* Ag(001)/RuO2(100) (rutile type) interface: r2SCAN+rVV10 interface separation energy 1.19 J/m2, work of adhesion (capped at twice the metal surface energy) 1.19 J/m2, wetting angle 94 °, separation between the metal and substrate slabs 1.82 Å
* In0.125Al0.875N/AlN interface on AlN(0001): HSE06+SOC CBO (AlN − In0.125Al0.875N) 0.869 eV, calculated band gap E_g of In0.125Al0.875N 4.462 eV, calculated band gap E_g of AlN 5.636 eV
* ScAl3(100)/monoclinic HfO2(111) contact: r2SCAN+rVV10 with HSE06 band edges (remark: this method failed a lab check: a barrier's change between two metals on one substrate) electron barrier height 1.28 eV, hole barrier height 4.39 eV
* La2Hf2O7(110)/SiC(110) [F-43m]: r2SCAN+rVV10 work of separation per unit area 1.41 J/m2, minimum interfacial distance 1.67 Å, dipole-induced potential shift at the interface -1.43 eV
* Ga2AsP(110)–Y2Au interface: r2SCAN with HSE06 band edges (remark: this method failed its lab check) electron barrier height 0.87 eV, hole barrier height 0.94 eV
* cubic C(100)/tetragonal HfO2(001): r2SCAN+rVV10 work of separation per unit area 3.06 J/m2, minimum interfacial distance 1.43 Å, dipole-induced potential shift at the interface 1.03 eV
* Bi2O2Se(103)/Ga2AsP(100) [zincblende (110)]: r2SCAN+rVV10 work of separation per unit area 0.82 J/m2, minimum interfacial distance 1.65 Å, dipole-induced potential shift at the interface -0.71 eV
* Fd-3m C(110) on Pm-3m NiAl(110): r2SCAN+rVV10 (remark: this method missed its lab check) zero-frequency relative permittivity of the film in the normal direction 5.88
* fcc Co(100)/tetragonal ZrO2(001) contact: r2SCAN+rVV10 with HSE06 band edges (remark: this method failed a lab check: a barrier's change between two metals on one substrate) electron barrier height 1.33 eV, hole barrier height 4.36 eV
* MgSiAs2(110)/ZnGeAs2(110) stack, lattice match 2: r2SCAN+rVV10 with HSE06 band edges (remark: this method missed its lab check) VBO (MgSiAs2 − ZnGeAs2) -0.67 eV, CBO (MgSiAs2 − ZnGeAs2) 0.07 eV
* Imm2 Cu2GeTe3(121) on P63/m LaBr3(10-10): r2SCAN+rVV10 with HSE06 band edges (remark: this method failed a lab check: a barrier's change between two metals on one substrate) electron barrier height 1.94 eV, hole barrier height 2.47 eV
* Ta2Co on GaN(000-1): r2SCAN with HSE06 band edges (remark: this method failed its lab check) electron barrier height 1.04 eV, hole barrier height 2.11 eV
* largely disordered AlIr gate electrode on a-Al2O3, with 7 O/nm² at the interface: r2SCAN (remark: a learned potential made the glass; this method failed its lab check) effective work function 5.035 eV
* Ta2AlC(0001)/V2O5(001): r2SCAN+rVV10 (remark: this method failed a lab check: work of separation) work of separation per unit area 4.03 J/m2
* ferroelectric orthorhombic ZrO2(110)/GaSb(110): r2SCAN+rVV10 work of separation per unit area 0.69 J/m2, minimum interfacial distance 1.87 Å, dipole-induced potential shift at the interface -1.68 eV
* MgTiO3(01-12)/trigonal GeO2(10-10) stack: r2SCAN+rVV10 with HSE06 band edges VBO (MgTiO3 − GeO2) 0.88 eV, CBO (MgTiO3 − GeO2) 0.71 eV